First-principles data

O vacancy close to the Si(001)/Si₂N₂O interface (1.9 Å deep in the a-Si₂N₂O layer measured from interface 1, bonded to 2 Si) was studied in hybrid DFT (HSE06) (remark: one site in one model; one charge is only metastable; this method missed its lab check; includes rebonding), where its mass-weighted displacement ΔQ between charge states +2 and 0 equals 6.2 amu^½ Å. Within DD-r²SCAN, an iron-for-magnesium substitution (Fe_Mg) in MgO (magnesium oxide) (total magnetic moment 5 μB for q = +1 and 4 μB for q = 0) is found to have a mass-weighted displacement ΔQ between charge states +1 and 0 of 1.15 amu^½ Å and a largest shift in atomic position between the relaxed +1 and 0 charge states of 0.12 Å. a near-interface interstitial O atom in the Al₂O₃-on-Al₀.₂₅Ga₀.₇₅N(0001) stack (0.9 Å into the amorphous Al2O3 from interface 1, the Ga face, (0001), of Al0.25Ga0.75N against Al2O3, bonded to 3 Al at charge +1, bonded to 3 Al at charge -2) was studied in hybrid DFT (HSE06) (remark: one site in one model; a metastable level; the defect moves or rebonds away from this site; this method missed its lab check; includes rebonding), where its mass-weighted displacement ΔQ between charge states 0 and -1 equals 7.1 amu^½ Å. The titanium-vacancy pair (Ti_In–V_In) in c-In₂O₃ (In sites with 6 O ligands, mean bond length 2.18 Å, and 6 O ligands, mean bond length 2.19 Å, net spin moment 2 μB when the charge is +2 and 1 μB when it is +1) was studied in hybrid DFT (HSE06) (remark: the same atoms are lower as another defect), where its mass-weighted displacement ΔQ between charge states +2 and +1 equals 2.87 amu^½ Å and its largest shift in atomic position between the relaxed +2 and +1 charge states equals 0.16 Å. interstitial H near the interface of Al2SiO5 on GaN(0001) (2.8 Å into the amorphous Al2SiO5 from interface 2, the N face, (000-1), of GaN against Al2SiO5, bonded to 1 O at charge +1, bonded to 1 Al at charge -1) was studied in hybrid DFT (HSE06) (remark: one site in one model; its depth differs with its charge; this method missed its lab check; includes rebonding), where its mass-weighted displacement ΔQ between charge states +1 and -1 equals 16.4 amu^½ Å. Interstitial O in monoclinic ZrO2 [P21/c] (net spin 1 μB at charge -1 and 0 μB at charge -2) was studied in DD-r²SCAN (remark: one charge is never the lowest (negative U)), where its mass-weighted displacement ΔQ between charge states -1 and -2 equals 3.56 amu^½ Å and its largest shift in atomic position between the relaxed -1 and -2 charge states equals 0.38 Å. Within DD-r²SCAN, an antimony-for-lanthanum substitution (Sb_La) in hexagonal La₂O₃ [P-3m1, no. 164] (total spin moment of 1 μB in the -1 charge state and 0 μB in the -2 charge state, with a metastable structure in the -2 charge state) (remark: one charge is never the lowest (negative U)) is found to have a mass-weighted displacement ΔQ between charge states -1 and -2 of 3.80 amu^½ Å and a largest shift in atomic position between the relaxed -1 and -2 charge states of 0.29 Å. Within DFT (r2SCAN), a gold-for-gallium substitution (Au_Ga) in CuAu-type In₀.₅Ga₀.₅As (total magnetic moment 0 μB for q = 0 and 1 μB for q = -1) (remark: the spin is unsure) is found to have a mass-weighted displacement ΔQ between charge states 0 and -1 of 1.79 amu^½ Å and a largest shift in atomic position between the relaxed 0 and -1 charge states of 0.06 Å. Within hybrid DFT (HSE06), silicon interstitial close to the SiO₂/Si₃N₄ interface (6.6 Å into a-Si₃N₄ from interface 2, q = +4: 4 N neighbours, q = -2: 1 H + 2 N + 1 Si neighbours) (remark: one site in one model; includes a wider rearrangement of the stack; the defect moves or rebonds away from this site; not converged with the cell's size; its depth differs with its charge; this method missed its lab check; includes rebonding) is found to have a mass-weighted displacement ΔQ between charge states 0 and -2 of 23.0 amu^½ Å. Fe on Hf's site in HfZrO4 [Pc] (net spin 6 μB at charge 0 and 5 μB at charge -1) was studied in HISS (remark: the same atoms are lower as another defect; the spin is unsure), where its mass-weighted displacement ΔQ between charge states 0 and -1 equals 3.18 amu^½ Å and its largest shift in atomic position between the relaxed 0 and -1 charge states equals 0.23 Å. Within DD-r²SCAN, the germanium-hydrogen pair (Ge_Si–Hᵢ) in β-Si₃N₄ (total spin moment of 1 μB in the -2 charge state and 0 μB in the -3 charge state, with a metastable structure in the -3 charge state) (remark: it has rearranged away from the named sites; one charge is never the lowest (negative U); the pair isn't bound at some charges) is found to have a mass-weighted displacement ΔQ between charge states -2 and -3 of 2.13 amu^½ Å and a largest shift in atomic position between the relaxed -2 and -3 charge states of 0.20 Å. A sodium-for-gallium substitution (Na_Ga) in beta-Ga₂O₃ [C2/m, no. 12] (Ga site with 6 O ligands, mean bond length 2.00 Å, net spin moment 2 μB when the charge is +2 and 1 μB when it is +1) was studied in DD-r²SCAN, where its mass-weighted displacement ΔQ between charge states +2 and +1 equals 2.47 amu^½ Å and its largest shift in atomic position between the relaxed +2 and +1 charge states equals 0.18 Å. The fluorine-lutetium pair (F_O–Lu_Hf) in m-HfO₂ (O site with 3 Hf ligands, mean bond length 2.08 Å, net spin moment 1 μB when the charge is +1 and 0 μB when it is 0) was studied in HISS, where its mass-weighted displacement ΔQ between charge states +1 and 0 equals 3.69 amu^½ Å and its largest shift in atomic position between the relaxed +1 and 0 charge states equals 0.18 Å. Within DD-r²SCAN, Sc on Ti's site in anatase TiO2 [I41/amd] (net spin 1 μB at charge 0 and 0 μB at charge -1) (remark: the same atoms are lower as another defect) is found to have a mass-weighted displacement ΔQ between charge states 0 and -1 of 2.54 amu^½ Å and a largest shift in atomic position between the relaxed 0 and -1 charge states of 0.21 Å. Within DFT (r2SCAN), an arsenic-for-aluminum substitution (As_Al) in AlN (aluminum nitride) (total magnetic moment 0 μB for q = 0 and 1 μB for q = -1) (remark: one charge is never the lowest (negative U)) is found to have a mass-weighted displacement ΔQ between charge states 0 and -1 of 3.46 amu^½ Å and a largest shift in atomic position between the relaxed 0 and -1 charge states of 0.37 Å. The carbon-vacancy pair (C_Al–V_O) in corundum (Al₂O₃) (total magnetic moment 1 μB for q = 0 and 2 μB for q = -1) was studied in DD-r²SCAN (remark: it has rearranged away from the named sites; one charge is never the lowest (negative U); the same atoms are lower as another defect), where its mass-weighted displacement ΔQ between charge states 0 and -1 equals 3.67 amu^½ Å and its largest shift in atomic position between the relaxed 0 and -1 charge states equals 0.71 Å. An yttrium-site vacancy (V_Y) in C-type Y₂O₃ (Y site with 6 O ligands, mean bond length 2.28 Å, net spin moment 1 μB when the charge is 0 and 0 μB when it is -1) was studied in DD-r²SCAN (remark: one charge is never the lowest (negative U)), where its mass-weighted displacement ΔQ between charge states 0 and -1 equals 2.91 amu^½ Å and its largest shift in atomic position between the relaxed 0 and -1 charge states equals 0.14 Å. A magnesium-for-germanium substitution (Mg_Ge) in hexagonal GeO₂ (total spin moment of 0 μB in the 0 charge state and 1 μB in the -1 charge state, with a metastable structure in the -1 charge state) was studied in hybrid DFT (HSE06) (remark: it has rearranged away from the named sites), where its mass-weighted displacement ΔQ between charge states 0 and -1 equals 6.19 amu^½ Å and its largest shift in atomic position between the relaxed 0 and -1 charge states equals 0.83 Å. A boron-for-beryllium substitution (B_Be) in alpha-BeO (total magnetic moment 1 μB for q = 0 and 0 μB for q = -1) was studied in DD-r²SCAN (remark: one charge is never the lowest (negative U)), where its mass-weighted displacement ΔQ between charge states 0 and -1 equals 1.58 amu^½ Å and its largest shift in atomic position between the relaxed 0 and -1 charge states equals 0.27 Å. The arsenic-hydrogen pair (As_C–Hᵢ) in cubic diamond (C) (total magnetic moment 0 μB for q = +2 and 1 μB for q = +1) was studied in HISS (remark: the pair isn't bound at some charges), where its mass-weighted displacement ΔQ between charge states +2 and +1 equals 1.50 amu^½ Å and its largest shift in atomic position between the relaxed +2 and +1 charge states equals 0.60 Å. interstitial O near the a-La₂O₃/a-SiO₂ interface (distance to interface 1 = 3.2 Å, in a-La₂O₃, local coordination 4 La + 1 O at q = +2, 4 La at q = -2) was studied in hybrid DFT (HSE06) (remark: one site in one model; a metastable level; includes a wider rearrangement of the stack; the defect moves or rebonds away from this site; not converged with the cell's size; this method missed its lab check; includes rebonding), where its mass-weighted displacement ΔQ between charge states +2 and +1 equals 5.5 amu^½ Å. Within hybrid DFT (HSE06), a near-interface H interstitial at coherently strained In₀.₅Ga₀.₅P on GaAs(001) (4.2 Å deep in GaAs (interface 1), coordination 1 As + 1 Ga in charge state +1, 1 Ga in charge state -1) (remark: one site in one model; a metastable level; its depth differs with its charge; this method missed its lab check; includes rebonding) is found to have a mass-weighted displacement ΔQ between charge states 0 and -1 of 9.9 amu^½ Å. Within DD-r²SCAN, the germanium-sulfur pair (Ge_Si–S_Si) in Si (total magnetic moment 1 μB for q = +1 and 0 μB for q = 0) is found to have a mass-weighted displacement ΔQ between charge states +1 and 0 of 1.05 amu^½ Å and a largest shift in atomic position between the relaxed +1 and 0 charge states of 0.12 Å. O_i in the interfacial region of HfSiO₄ on Si(001) (lower Si(001)/HfSiO₄ interface 2, 0.5 Å into the Si, charge +2 bonded to 3 Si, charge -2 bonded to 2 Si) was studied in hybrid DFT (HSE06) (remark: one site in one model; one charge is only metastable; its rebonding leaves an atom further out short of a bond; this method missed its lab check; includes rebonding), where its mass-weighted displacement ΔQ between charge states 0 and -1 equals 11.3 amu^½ Å.